Computed values

Crystal	Symmetry	System	Method	Result
CaF$_{2}$(111) surface	-	top Ca atom (originally bonded to 7 F) carrying 1 CH3COO (the surface has 1 F fewer), 1.52 nm² cell	r²SCAN+rVV10	Bader charge of the Ca atom 1.69 e; overall QTAIM (Bader) charge of the ligands -0.84 e; outward displacement Δz of the calcium atom 0.07 angstrom; shortest bond distance from the Ca atom to the surface 2.30 angstrom; remaining surface coordination of the Ca atom, ligands excluded 6
C-type O$_{3}$Y$_{2}$	-	substitutional calcium on the yttrium site, on the 8a site with 6 O neighbours at a mean 2.28 Å	r2SCAN	calcium Bader net charge at a total defect charge of -1 1.57 e
InAl7N8	Cm	Ca on In's site, an ordered alloy	r2SCAN	calcium Bader net charge at a total defect charge of -1 1.40 e
3C-CSi	F$\bar{4}$3m, #216	substitutional calcium on the silicon site	r2SCAN	calcium Bader net charge at a total defect charge of +1 1.37 e; calcium Bader net charge at a total defect charge of 0 1.34 e; calcium Bader net charge at a total defect charge of -1 1.32 e; calcium Bader net charge at a total defect charge of -2 1.32 e